compound & symmetry & method & density of states within about 0.4 eV of the Fermi energy [states/eV per atom] \\
\hline
Ti$_4$PdS$_8$ & C2/m, #12 & AM05 & 0.384 \\